First-principles data

| Formula | Symmetry | Functional | Result |
|---|---|---|---|
| Y5As4Te | C2/m, #12 | r2SCAN+rVV10 | elastic constant (C11) 138 GPa; elastic constant (C12) 59.3 GPa; elastic constant (C13) 44.2 GPa; elastic constant (C22) 151 GPa; elastic constant (C23) 32.4 GPa; elastic constant (C33) 165 GPa |
| HfTi3Bi | C2/m, #12 | r2SCAN | elastic constant (C44) 82.5 GPa; elastic constant (C55) 54.8 GPa; elastic constant (C66) 68.5 GPa; elastic constant (C15) -6.6 GPa; elastic constant (C25) -5.2 GPa; elastic constant (C35) 1.4 GPa |
| Fe6OF11 | Cm, #8 | r2SCAN+U | elastic constant (C44) 26.9 GPa; elastic constant (C55) 53.1 GPa; elastic constant (C66) 27.9 GPa; elastic constant (C15) -8.2 GPa; elastic constant (C25) 32.6 GPa; elastic constant (C35) -9.2 GPa |
| Y3O4Br | Cmcm, #63 | r2SCAN | elastic constant (C44) 31.0 GPa; elastic constant (C55) 71.4 GPa; elastic constant (C66) 13.9 GPa |